DFT results

B3LYP gives ZrSi15S32 [I-4] a ΔHf of -0.74 eV per atom.
r²SCAN predicts that CoPd8 [I4/mmm] has a density of 11.48 g cm⁻³, a decomposition energy (negative if stable) of -12 meV/atom, an energy of cohesion of 4.19 eV per atom and a DOS(EF) of 0.97 per eV per atom.
GGA-PBEsol predicts that the (310) face of Zr9O2N4 [C2/m] has a surface energy γ of 1.64 J/m².
r²SCAN+rVV10 with independent particles and HSE06's gap, at long wavelengths predicts that Ba2CdTe3 [Pnma] (gap: HSE06, wavelength: 589, thickness: 500) has a static birefringence Δn (IPA) of 0.007.
HSE gives CaThBr6 [Pmma] a calculated bandgap energy of 3.26 eV.
r²SCAN predicts that Zr2C [P-3m1] has a net magnetic moment μ of 0.00 μB/atom.
r²SCAN+rVV10 gives SrV4O10 [P-1] a bulk modulus of 103 GPa.
r²SCAN gives the (201) surface of Sc2Pt2Sn [P4/mbm] an electron work function of 3.90 eV.
r²SCAN gives GdMg2Cu [Cmcm] a bulk modulus of 55 GPa.
r²SCAN gives Li2SrSiO4 [P3_121] a shear modulus G of 62 GPa and a Young's modulus of 152 GPa.
r²SCAN predicts that the (100) surface of Th3Ge2 [P4/mbm] has a surface energy γ of 1.34 J/m².
r²SCAN+rVV10 gives Cs2TaNiS4 [C2/c] a density of 4.41 g cm⁻³, a decomposition energy (negative if stable) of 11 meV/atom and an energy of cohesion of 4.66 eV per atom.
r²SCAN+rVV10, averaged at 300 K predicts that Ca2PbO4 [Pbam] has an average hole effective mass of 2.20 m0.
the study of adsorption in HSE06+D4 (starting from r²SCAN's structures) predicts that the (121) face of Cu3Au2 [P4/m] has a H* adsorption energy ΔE_ads (hybrid DFT, HSE06+D4) of -0.26 eV, a S* adsorption energy ΔE_ads (hybrid DFT, HSE06+D4) of -1.31 eV and a HSE06+D4 adsorption energy difference (H minus S) of 1.06 eV.
r²SCAN gives Zr4NiIr [I422] a shear modulus G of 26 GPa and a Young's modulus of 73 GPa.
r²SCAN+rVV10 predicts that Sr3BiBr3 [Pm-3m] has a calculated bandgap energy of 1.80 eV.